DFT results

1. dried a-SiO$_2$ with strained, exposed Si sites and 1.4 free OH/nm², reaction O-H* + Ru(tmm)(CO)3 → O-Ru(CO)3(tmm·H)* (Ru(tmm)(CO)3 = tricarbonyl(trimethylenemethane)ruthenium) at a full inhibitor layer of aniline (bound by aniline → C6H6N* + H*; 1.4 per nm²), 1.45 nm² surface unit cell, gas-phase pressure of 10 Pa: transition-state theory on HSE06-D3(BJ)//r2SCAN+rVV10 (remark: not checked against measurements; a higher saddle may lie on the way; an unconfirmed saddle; one patch of a glass that a learned potential made; the product can fall back, so it assumes a further step that takes 1 s; the slab has a lower form; with estimated vibrations) log10 of the net rate per site in s⁻¹, ignoring competing reactions (150 °C) -8.5, log10 of the net rate per site in s⁻¹, ignoring competing reactions (250 °C) -9.4, log10 of the net rate per site in s⁻¹, ignoring competing reactions (350 °C) -10.1
2. OH-terminated amorphous Al$_2$O$_3$ (7.2 OH nm⁻²), reaction O-H* + GaMe3 → O-GaMe2* + CH4 (GaMe3 = trimethylgallium) at a full inhibitor layer of aniline (bound by aniline + OH* → C6H6N* + H2O; 4.5 per nm²), less one molecule per cell,, 1.11 nm² surface unit cell, gas-phase pressure of 10 Pa: transition-state theory on rev-vdW-DF2//r2SCAN+rVV10 (remark: not checked against measurements; a higher saddle may lie on the way; one patch of a glass that a learned potential made; the slab has a lower form; with estimated vibrations) log10 of the net rate per site in s⁻¹, ignoring competing reactions (150 °C) -9.5, log10 of the net rate per site in s⁻¹, ignoring competing reactions (250 °C) -8.3, log10 of the net rate per site in s⁻¹, ignoring competing reactions (350 °C) -7.5
3. bare Ru(0001), reaction Hf(NMe2)4 → Hf(NMe2)3* + NMe2* (Hf(NMe2)4 = tetrakis(dimethylamido)hafnium) at a full inhibitor layer of butanal (bound by butanal → C4H7O* + ½ H2; 3.8 per nm²), less one molecule per cell,, 1.57 nm² cell, gas at 10 Pa: transition-state theory on optB88-vdW//r2SCAN+rVV10 (remark: not checked against measurements; a higher saddle may lie on the way; the inhibitors move aside, over an unknown barrier; the product can fall back, so it assumes a further step that takes 1 s; with estimated vibrations) log10 of the net rate per site in s⁻¹, ignoring competing reactions (150 °C) 2.6, log10 of the net rate per site in s⁻¹, ignoring competing reactions (250 °C) -1.7, log10 of the net rate per site in s⁻¹, ignoring competing reactions (350 °C) -4.6
4. OH- and NH-terminated β-Si$_3$N$_4$(0001) (6.0 OH/nm², 6.0 NH/nm²), reaction O-H* + HfCl4 → O-HfCl3* + HCl at a full inhibitor layer of (dimethylamino)trimethylsilane (bound by SiMe3(NMe2) + H* → SiC3H9* + C2H7N; 2.0 per nm²), less one molecule per cell,, 1.50 nm² surface unit cell, gas-phase pressure of 10 Pa: transition-state theory on ωB97M-V//r2SCAN+rVV10 (remark: not checked against measurements; from a constrained structure, not a true saddle; the slab has a lower form; with estimated vibrations) log10 of the net rate per site in s⁻¹, ignoring competing reactions (150 °C) -6.0, log10 of the net rate per site in s⁻¹, ignoring competing reactions (250 °C) -2.4, log10 of the net rate per site in s⁻¹, ignoring competing reactions (350 °C) 0.1
5. bare (100) face of TiN, reaction Mo(PhEt)2 → C16H19Mo* + H* (by C-H scission, on the surface's metal atoms; Mo(PhEt)2 = bis(ethylbenzene)molybdenum) at a full inhibitor layer of trimethoxy(propyl)silane (bound by Si(nPr)(OMe)3 → SiC5H13O2* + CH3O*; 1.7 per nm²), 1.78 nm² surface unit cell, gas-phase pressure of 10 Pa: transition-state theory on rev-vdW-DF2//r2SCAN+rVV10 (remark: not checked against measurements; an unconfirmed saddle; assumes that the H is carried off; with estimated vibrations) log10 of the net rate per site in s⁻¹, ignoring competing reactions (150 °C) -21.2, log10 of the net rate per site in s⁻¹, ignoring competing reactions (250 °C) -17.5, log10 of the net rate per site in s⁻¹, ignoring competing reactions (350 °C) -14.9
6. clean (110) surface of molybdenum, reaction MoO2(acac)2 → MoO(acac)2* + O* (MoO2(acac)2 = bis(acetylacetonato)dioxomolybdenum) at a full inhibitor layer of butanethiol (bound by BuSH → C4H9S* + ½ H2; 5.9 per nm²), 1.54 nm² surface unit cell, gas-phase pressure of 10 Pa: transition-state theory on rev-vdW-DF2//r2SCAN+rVV10 (remark: not checked against measurements; from a constrained structure, not a true saddle; the final products' energy is unknown; with estimated vibrations) log10 of the net rate per site in s⁻¹, ignoring competing reactions (150 °C) -66.8, log10 of the net rate per site in s⁻¹, ignoring competing reactions (250 °C) -55.0, log10 of the net rate per site in s⁻¹, ignoring competing reactions (350 °C) -47.0
7. OH-terminated amorphous HfO$_2$ (6.7 OH nm⁻²), reaction O-H* + Hf(MeCp)2Me(OMe) → O-Hf(MeCp)2Me* + MeOH (Hf(MeCp)2Me(OMe) = methoxo(methyl)bis(methylcyclopentadienyl)hafnium) at a full inhibitor layer of (dimethylamino)trimethylsilane (bound by SiMe3(NMe2) + H* → SiC3H9* + C2H7N; 2.5 per nm²), 1.19 nm² surface unit cell, gas-phase pressure of 10 Pa: transition-state theory on ωB97M-V//r2SCAN+rVV10 (remark: not checked against measurements; a surface atom is drawn up, over an unknown barrier; an unconfirmed saddle; one patch of a glass that a learned potential made; with estimated vibrations) log10 of the net rate per site in s⁻¹, ignoring competing reactions (150 °C) -21.8, log10 of the net rate per site in s⁻¹, ignoring competing reactions (250 °C) -18.4, log10 of the net rate per site in s⁻¹, ignoring competing reactions (350 °C) -16.1
8. hydroxylated monoclinic ZrO$_2$($\bar{1}$11) facet bearing 4.5 bridging OH groups per square nanometer, reaction C6H11* + H2O → C6H12O + H* at a full inhibitor layer of 3-hexyne (bound by hexyne + H* → C6H11*; 3.0 per nm²), 1.33 nm² surface unit cell, gas-phase pressure of 10 Pa: transition-state theory on optB88-vdW//r2SCAN+rVV10 (remark: r2SCAN+rVV10 missed its lab check on layers' densities and losses; a higher saddle may lie on the way; with estimated vibrations) log10 of the net rate per site in s⁻¹, ignoring competing reactions (150 °C) -18.4, log10 of the net rate per site in s⁻¹, ignoring competing reactions (250 °C) -14.1, log10 of the net rate per site in s⁻¹, ignoring competing reactions (350 °C) -11.7, log10 of the net rate per site in s⁻¹, ignoring competing reactions (450 °C) -10.0